DFT results

tetragonal CuAgHgSnS4 (I-4) by PET-OMat-S (machine-learned potential) => bulk modulus 56 GPa
rhombohedral Ba2BiSbO6, +2% equibiaxial strain in (0001) by DFT (PBEsol) (remark: without LO-TO splitting) => highest zone-center phonon 630 cm⁻¹
tetragonal NaRbSeO4 (I-4) by r2SCAN meta-GGA => volume 21.7 Å³ per atom
triclinic RbGaBr2Cl (P-1) by PET-OMat-S (machine-learned potential) => shear modulus (Hill average) 2.00 GPa, Young's modulus (Hill average) 5.34 GPa, highest zone-centre vibration of the computed cell 327.2 cm⁻¹, energy of mixing from RbGaCl3 and RbGaBr3 in the C2/m structure -1.140 meV/atom, Poisson's ratio (Hill average) 0.335, longitudinal speed of sound in a polycrystal 1.635 km/s
NbIr2Cu (I4/mmm) by revTPSS => density of states within about 0.2 eV of the Fermi level 0.571 states/eV per atom, mean Fermi velocity 5.062 10⁵ m/s
tetragonal CuMn2InTe4 (I-42m) by HSE06 hybrid DFT => calculated band gap 1.87 eV
antifluorite Li2O, +0.8% equibiaxial strain in (110) by DFT-LDA => calculated band gap 4.93 eV; vs experiment: unstrained Li2O (Fm-3m): band gap = 8.0 eV (single crystal)
HfZrCo2Zn (Imm2), +1.5% uniaxial strain along [010] by r2SCAN meta-GGA => longest distance from Hf to its first shell of neighbours 3.365 Å, mean transverse strain -0.441 %